DFT results

At the PBE level, Zn incorporated on the Ga sublattice (Zn_Ga) in AuGaTe2 (P3m1) (11.1% Zn) shows an electronic density of states near the Fermi level (within about 0.4 eV) of 0.299 states/eV per atom. According to AM05, a (010)-oriented slab of Cd2SnO4 (about 10 Å thick, with Ge for the outermost Cd) has a CBM depth below vacuum of 4.46 eV. According to PBE+D3(BJ), a free-standing 2D crystal of BiSbTe3 (P2/m) (1 layer) has an IP of 5.08 eV. At the PBEsol level, the (110) facet of MnCoSn2 (Fm-3m) (8.9 Å film) (remark: not the ground state) shows an average nearest-neighbor distance ⟨dNN⟩ of 2.656 angstrom, a slab thickness between the outermost nuclei of 7.332 angstrom and a minimum nearest-neighbour distance of 2.515 angstrom. At the PBE level, the (110) facet of TaMoCo2 (Pmmm) (4.3 Å film) shows a work function of 4.41 eV. According to r²SCAN, the (11-20) facet of SnGe2SeTe2 (P3m1) (6.3 Å film) has a CBM depth below vacuum of 4.25 eV. At the LDA level, a sheet of GeSSe (P2/m) (3 layers) (remark: doubtful) shows an electronic density of states near the Fermi level (within about 0.2 eV) of 0.148 states/eV per atom. According to LDA, Nb incorporated on the Ta sublattice (Nb_Ta) in TaMoS2Se2 (P3m1) (1 in 4) (remark: doubtful) has an electronic density of states near the Fermi level (within about 0.4 eV) of 0.364 states/eV per atom. At the PBEsol level, the (010) facet of B3AlP2As2 (Cm) (6.8 Å film) shows a CBM depth below vacuum of 4.85 eV. At the r²SCAN level, a free-standing 2D crystal of GeSb2Te4 (R3m) (1 layer) shows a theoretical bandgap of 0.54 eV. According to PBEsol, Pt4Ag (P-1) (remark: doubtful) has an electronic density of states near the Fermi level (within about 0.4 eV) of 1.161 states/eV per atom. At the PBEsol level, a sheet of TaSeTe (R3m) (4 layers) (remark: doubtful) shows a work function of 5.29 eV.